Computed values

When RuPtAgTa (F-43m, no. 216) is calculated with PET-OMAD-S (machine-learned potential), the elastic constant C11 is 199.4 GPa, the elastic constant C12 is 252.9 GPa and the elastic constant C44 is 118.2 GPa.

We ran PBEsol on ZrRuN (P4/nmm, no. 129) (remark: doubtful: the cell is unstable against strain in DFT) and found that its elastic constant C11 is 124.6 GPa, its elastic constant C12 is 317.8 GPa, its elastic constant C13 is 74.54 GPa, its elastic constant C33 is 219.2 GPa and its elastic constant C44 is 60.00 GPa.

When InB2N2P (P3m1, no. 156) is calculated with PBEsol (remark: doubtful: the cell is unstable against strain in DFT), the elastic constant C11 is -1487 GPa, the elastic constant C12 is 1857 GPa, the elastic constant C13 is 77.84 GPa, the elastic constant C33 is 477.8 GPa and the elastic constant C44 is -104.5 GPa.

We ran MACE-MPA-0 (machine-learned potential) on TiTaSi2 (P4/mmm, no. 123) (remark: doubtful: the cell is unstable against strain in DFT) and found that its elastic constant C11 is 258.4 GPa, its elastic constant C12 is 72.72 GPa, its elastic constant C13 is 155.2 GPa, its elastic constant C33 is 253.6 GPa and its elastic constant C44 is 60.15 GPa.